## amorphous SiOₓ (x = 1.5) containing one interstitial Co atom, 0 charge state, average over supercells
PBEsol on r²SCAN geometries results
remark: not checked against measurements; the glass is a bond-switching model; an electronic state is unsure
migration barrier over 10 Å from the lowest-energy site: 2.00 eV

## Hf0.5Zr0.5O2 (polar orthorhombic, No. 29) doped with La and Mo on 12.5% and 6.25% of the cation sites respectively, stress-free, Hf13Zr13La4Mo2O64 SQS supercell, one configuration
HSE06 results
remark: not checked against measurements; the polar phase is strongly distorted; uncertain, as one strain is very soft
bulk modulus (Voigt–Reuss–Hill average): 77 GPa
VRH shear modulus: 47 GPa

## zinc-blende GaAs [F-43m], N migration by the interstitial mechanism, path: the lowest for long-range travel, charge -1
r2SCAN results
remark: this method missed its lab check
lowest eigenvalue of the saddle-point elastic dipole tensor relative to the orientation-averaged ground state (positive for lattice expansion): -3.8 eV
intermediate principal component of the activation elastic dipole, saddle point minus orientation-averaged ground state (positive if it expands the crystal): 3.2 eV
max. principal value of the migration dipole tensor, transition state minus orientational average of the ground state (> 0 for expansion): 4.8 eV

## In-Ga-Zn oxide (amorphous, 1:4:1 metal atomic ratio), mean spectrum of 8 random O atoms, quenched structure 3, no defects, broadening of 1 eV, energy axis shifted so the ZnO peak matches experiment
r²SCAN with a full core hole results
remark: such values missed their lab check; a learned potential made the glass
O K-edge onset energy (σ = 0.25 Mb): 532.32 eV
O K-edge absorption centroid position in the 528–548 eV window: 538.77 eV
position of the 1st of 2 absorption peaks at the O K edge: 535.4 eV
energy of the 2nd of 2 maxima in the oxygen K-edge X-ray absorption spectrum: 538.5 eV

## ScAl [Pm-3m], Si atom occupying an Al lattice site, rich limits from the elemental reference phases or the onset of spontaneous vacancy formation, neglecting secondary compound phases
RPBE on r²SCAN geometries results
remark: not checked against measurements
heat of solution of bulk silicon at the Sc-rich limit: -0.81 eV
heat of solution of bulk silicon at the Al-rich limit: 0.05 eV

## lone Pt ad-atom on Zn(0001)
r²SCAN+rVV10 results
remark: the adatom is metastable, as it's lower once it enters or rearranges the surface
d_min(adatom–Zn) at the lowest-energy adsorption site: 2.38 Å
elevation above the unadsorbed surface's outermost atom at the energetically lowest site: 1.62 Å
Bader charge q in the most favorable site: -0.76 e
absolute Hirshfeld spin moment of the adatom at its most stable site: 0.00 μB

## β-Si3N4 [P63/m], C atom occupying a Si lattice site, total magnetic moment 1 μB for q = -1 and 0 μB for q = -2
HSE06 + one-dimensional multiphonon theory results
remark: one charge is never the lowest (negative U); such values missed their lab check badly, and real capture can be far faster
direct nonradiative multiphonon electron capture cross section at T = 300 K, initial charge state -1: 1.7e-16 cm²
direct nonradiative multiphonon electron capture cross section at T = 150 K, initial charge state -1: 2.6e-17 cm²
direct nonradiative multiphonon electron capture cross section at T = 450 K, initial charge state -1: 3.6e-16 cm²
direct multiphonon electron capture coefficient at 300 K for the defect in charge state -1: 2.3e-09 cm³/s
E_a of the electron capture cross section around 300 K, defect initially in charge state -1: 0.06 eV

## InGaZnO4 (amorphous, 6.9 surface OH per nm²), C atom (in C6H16HfN2; bonded to 3 H and C; 0.6 Å below the adsorbate-free surface's top heavy atom) of the adsorbed product of the step O-H* + O-Hf(NEtMe)3* → (O)2Hf(NEtMe)2* + HNEtMe (earlier: Hf(NEtMe)4 binds at O-H and loses NEtMe as HNEtMe), 0.86 nm⁻² coverage
HSE06 ΔSCF on r²SCAN+rVV10 geometries results
remark: not checked against measurements; one small patch, and a learned potential made the glass; the surface is metastable, as it has a lower form; the product may have lower forms
C 1s core-level shift (CLS) relative to the C atom with 3 H and one C as nearest neighbors in the free Hf(NEtMe)4 molecule: -0.45 eV

## In-Ga-Zn oxide (amorphous, 5:1:6 metal atomic ratio), O atom (bonded to 2 In and 1 Zn; 3.09 Å from the defect) at an O vacancy (charge 0; the missing O was bonded to 2 In and 1 Ga; nearest metals In at 1.6 Å, Ga at 1.7 Å, In at 2.4 Å, Zn at 3.3 Å and In at 3.6 Å)
r2SCAN results
remark: not checked against measurements; a learned potential made the glass; it may ionize in a larger cell; with the core hole its sign may differ
initial-state ΔBE(O 1s) vs. the O mean in the defect-free film: 0.09 eV
initial-state ΔBE(O 1s) vs. the same atom without the defect: -0.30 eV

## amorphous HfO2 with 6.7 F atoms/nm², C atom (bonded to 2 O) of intact adsorbed CO2, 0.84 nm⁻² coverage
PBEsol ΔSCF on r²SCAN+rVV10 geometries results
remark: not checked against measurements; one small patch, and a learned potential made the glass; the surface is metastable, as it has a lower form; a bond of the surface opens; less sure, as electrons probably drifted into a level that the hole pulls down
E_B(C 1s) − E_B(C 1s of C bonded to 2 O in gas-phase CO2): -0.82 eV

## (101) surface of α-cristobalite SiO2 with 4.9 Q³ silanols/nm², band of the antisymmetric C-H stretch of CH3 bonded to N (the higher in wavenumber of 2 such; 5 modes per cell) at the reacting site after the step Hf-O-H* + Hf(NMe2)4 → Hf-O-Hf(NMe2)3* + HNMe2 (earlier: HfCl4 binds at O-H and loses Cl as HCl, then H2O replaces the grafted group's Cl with OH, releasing HCl (three times)), simulation cell of 1.6 nm²
r²SCAN+rVV10 results
remark: such values missed their lab check in r2SCAN+rVV10; the product may have lower forms
harmonic wave number of the lowest-energy mode in the band: 3058 cm^-1
harmonic wavenumber of the highest mode in the band: 3094 cm^-1

## reaction Ir(hfac)(CO)2* → Ir(CF3C(O)CC(CF3)O)(CO)2* + H* on Ir(111) precovered with 1.2 hfac per nm², 1.61 nm² cell, hfac: hexafluoroacetylacetonate
harmonic transition-state theory on rev-vdW-DF2 results
remark: this method missed its lab check on clean surfaces' barriers; may be too fast, as any rise to the separated fragments isn't counted
log10(k_1/s⁻¹), forward step, T = 200 °C: 5.8
log10(k_1/s⁻¹), forward step, T = 300 °C: 7.0
log10(k_1/s⁻¹), forward step, T = 400 °C: 7.9
log10 γ (reaction probability per gas-phase collision with the surface, no blocking by the layer, 300 °C): 0.0

## diamond (C), NV center, total magnetic moment 2 μB for q = -1 and 1 μB for q = -2
r2SCAN results
mass-weighted displacement ΔQ between charge states -1 and -2: 0.35 amu^½ Å
maximum atomic displacement between charge states -1 and -2: 0.04 Å

## antipolar orthorhombic Pbca Hf0.5Zr0.5O2, epitaxially strained to the (101) plane of the polar phase at +1% biaxial strain, in its own lowest-energy orientation, single Hf16Zr16O64 SQS
r²SCAN+rVV10 results
V per cation: 33.70 Å3
σ_∥ (mean in-plane stress, tensile positive): 4.5 GPa

## reaction CoCp(CO)2* → Co(CO)2* + (Cp)* on Co/Si-terminated CoSi(100) precovered with 6.4 Cl per nm², A = 1.56 nm²
harmonic transition-state theory on optB88-vdW//rev-vdW-DF2 results
remark: the same calculation in rev-vdW-DF2 missed its lab check on clean surfaces' barriers; the surface itself rearranges; the layer rearranges into a higher form than its reference, and a lower one may exist; any barrier to entering the layer is left out; DFT didn't follow the whole path; may be too fast, as any rise to the separated fragments isn't counted
log10 γ (reaction probability per gas-phase collision with the surface, no blocking by the layer, 300 °C): -6.6

## one excess Co atom in amorphous Si-rich silicon nitride (SiN) hydrogenated to 13 at.% H, 0 charge state, average over supercells
HSE06 on r²SCAN geometries results
remark: not checked against measurements; the glass is a bond-switching model; charge or spin leaves the guest in some cells; an electronic state is unsure; a lower path may be missing
migration barrier over 10 Å from the lowest-energy site: 2.42 eV

## N(ads) on Pt(111)
rev-vdW-DF2 results
net Bader charge of the adsorbate: -0.62 e
ΔΦ_ads at an area of 1.29 nm² per adsorbate: -0.01 eV
harmonic ν_max of the adsorbate: 524 cm^-1

## In-Ga-Zn oxide (amorphous, 2:1:1 metal atomic ratio), O atom (neighbours Ga at 1.96 Å (which has 5 O), Zn at 1.98 Å (4 O), Zn at 2.13 Å (5 O), In at 2.14 Å (6 O); 2.62 Å from the defect) at interstitial H (charge -1; as H on metal; nearest metals Ga at 1.6 Å, In at 2.6 Å, Ga at 2.7 Å, Zn at 2.7 Å and Ga at 2.8 Å)
LAK ΔSCF on r²SCAN geometries results
remark: not checked against measurements; a learned potential made the glass; usually not the lowest form at this charge; without the cell's charged background, about 0.2 eV higher per unit of positive charge
ΔBE(O 1s) relative to the O mean in the defect-free film: -0.48 eV

## InCl2⁻ formation by dissociative electron attachment to gas-phase InCl2(hmds), with neutral hmds as co-fragment, hmds: bis(trimethylsilyl)amido
ωB97M-V//ωB97X-D3(BJ) results
remark: not checked against measurements
reaction threshold energy from thermochemistry at 0 K: 0.05 eV

## vacant O site near the interface of SiO2 on the (110) surface of Si0.75Ge0.25 strained to Si, site in the amorphous SiO2 film, 3.4 Å off interface 2, CN = 2 (Si)
HSE06 results
remark: one site in one model; one charge is only metastable; the carrier is trapped on other atoms nearby; its rebonding leaves an atom further out short of a bond; this method missed its lab check; includes rebonding
mass-weighted displacement ΔQ between charge states +1 and 0: 14.6 amu^½ Å

## GaN(10-10) with 1 ML of NH2 on Ga and 1 ML of H on N (1 ML = one per top-layer atom of that element), surface Ga atom (bonded to 3 N, and to O of the adsorbate; 1.9 Å below the adsorbate-free surface's top heavy atom) beside reacted O3 (split into H2NO (with NH2 from the slab, with no bond to the surface) and O2 (on Ga)), 1.01 nm⁻² coverage
HSE06 ΔSCF on r²SCAN+rVV10 geometries results
remark: its lab check passed, but had no case like this; its calibration, in a metal, may not carry over; other products may be lower
Ga 2p3/2 binding energy (referenced to the vacuum level of the adsorbate-free surface, calibrated to one measured line): 1121.30 eV

## polar orthorhombic (Pca21) ZrO2 with Sc on 12.5% of the cation sites and compensating vacancies on 3.12% of the O sites, (001) film at -2% biaxial strain, one quasi-random Zr28Sc4O62 cell, single domain, axis 1 the long one and 3 along the polarization as counted from fluorite
r2SCAN results
remark: not checked against measurements; the polar phase is strongly distorted
d33,f along the film normal: 3.91 pm/V

## inward diffusion of N at the Al/Ni-terminated NiAl(110) surface, the most weakly bound atom of an adsorbed layer of 5.7 N atoms/nm² (4 per cell), with the others left on the surface, from its most stable site up to 2.15 Å deep to that 2.15 to 4.3 Å deep
BEEF-vdW + harmonic transition-state theory on rescaled rev-vdW-DF2 geometries and vibrations results
remark: not checked against measurements
log₁₀[k(200 °C)/s⁻¹]: 12.0
log₁₀[k(300 °C)/s⁻¹]: 12.2
log₁₀[k(400 °C)/s⁻¹]: 12.3

## the gas-phase oxygen transfer Rh(EtCp) + N2O → RhO(EtCp) + N2
ωB97X-D3(BJ) results
length of the newly formed Rh–O bond in the first product: 1.71 Å
Mayer bond order of the new Rh-O bond in the first product: 1.68
Hirshfeld stockholder charge on the first product's rhodium atom: 0.37 e